Calculated properties

When monoclinic Rb₃K₂InI₆ [C2/m] is calculated with r²SCAN+rVV10, the minimum K–I interatomic distance is 3.50 angstrom, the minimum In–I interatomic distance is 3.51 angstrom and the minimum Rb–I interatomic distance is 3.62 angstrom. We ran r²SCAN+U+rVV10 on triclinic (NH₄)₂Cu₂P₆O₁₈·8H₂O [P-1] and found that its minimum H–O interatomic distance is 0.97 angstrom, its minimum N–H interatomic distance is 1.02 angstrom, its minimum P–O interatomic distance is 1.48 angstrom and its minimum Cu–O interatomic distance is 1.92 angstrom. When rhombohedral MgZr₆O₁₂ [R-3] is calculated with r²SCAN, the minimum Mg–O interatomic distance is 2.08 angstrom and the minimum Zr–O interatomic distance is 2.08 angstrom. When tetragonal ZrNiIn₅ [P4/mmm] is calculated with r²SCAN, the minimum Ni–In interatomic distance is 2.68 angstrom, the In–In nearest-neighbor distance is 2.92 angstrom and the minimum Zr–In interatomic distance is 3.14 angstrom. We ran r²SCAN on triclinic Ce₆CrSi₂S₁₄ [P1] and found that its minimum Si–S interatomic distance is 2.10 angstrom, its minimum Cr–S interatomic distance is 2.48 angstrom and its minimum Ce–S interatomic distance is 2.82 angstrom. We ran r²SCAN+rVV10 on tetragonal Tl₄InSbCl₁₂ [P4/mmm] and found that its minimum Sb–Cl interatomic distance is 2.39 angstrom, its minimum In–Cl interatomic distance is 2.50 angstrom and its minimum Tl–Cl interatomic distance is 3.29 angstrom. When tetragonal Zr₂Pd₂Cu₂GaAl [P-4m2] is calculated with r²SCAN, the minimum Pd–Al interatomic distance is 2.72 angstrom, the minimum Zr–Pd interatomic distance is 2.72 angstrom, the minimum Zr–Cu interatomic distance is 2.73 angstrom and the minimum Cu–Ga interatomic distance is 2.74 angstrom. When monoclinic SrAgZnF₆ [C2/c] is calculated with r²SCAN, the minimum Zn–F interatomic distance is 1.95 angstrom, the minimum Ag–F interatomic distance is 2.12 angstrom and the minimum Sr–F interatomic distance is 2.39 angstrom. When C12H8MnN6O5 [P-1] is calculated with r²SCAN+rVV10, the minimum O–H interatomic distance is 0.97 angstrom, the minimum C–H interatomic distance is 1.08 angstrom, the minimum C–O interatomic distance is 1.23 angstrom, the minimum C–N interatomic distance is 1.31 angstrom, the C–C nearest-neighbor distance is 1.38 angstrom and the minimum Mn–O interatomic distance is 2.09 angstrom. When monoclinic Ba₃ZnIn [P2₁/c] is calculated with r²SCAN, the In–In nearest-neighbor distance is 2.97 angstrom, the minimum Zn–In interatomic distance is 3.38 angstrom, the minimum Ba–Zn interatomic distance is 3.42 angstrom and the minimum Ba–In interatomic distance is 3.49 angstrom. We ran r²SCAN+rVV10 on rhombohedral KNaGa₂Br₈ [R-3] and found that its minimum Ga–Br interatomic distance is 2.33 angstrom, its minimum Na–Br interatomic distance is 2.96 angstrom and its minimum K–Br interatomic distance is 3.70 angstrom. When Ta3AlN [Cmcm] is calculated with r²SCAN, the minimum Ta–N interatomic distance is 2.15 angstrom and the minimum Ta–Al interatomic distance is 2.69 angstrom.